Computed values

## MnNbSb (space group P4/nmm)
r2SCAN results
density: 7.52 g/cm^3
cohesive energy E_c: 4.32 eV/atom
electronic density of states at the Fermi level N(E_F): 0.335 per eV per atom

## (221)-oriented Pd7Se4 surface (space group P21212)
r2SCAN results
surface energy γ: 0.87 J/m^2

## AsGaO3 (space group R-3)
r2SCAN+rVV10 results
shear elastic modulus: 31 GPa
modulus of elasticity in tension: 77 GPa

## Y15Ga3TeS11 (space group P1)
r2SCAN results
formation energy: -1.94 eV/atom

## Fe4Ge2HfSi2Zr3 (space group Pmm2)
r2SCAN results
volume: 15.9 Å³/atom

## LuBi2Cu3O3Se3 (space group Pmmn), (100) surface
r2SCAN results
surface energy γ: 0.54 J/m^2

## Co3Mg16O19 (space group R-3)
HSE06 results
volume: 9.3 Å³/atom

## Ca4Ti3O10 (space group Pbca)
r2SCAN results
volume: 11.7 Å³/atom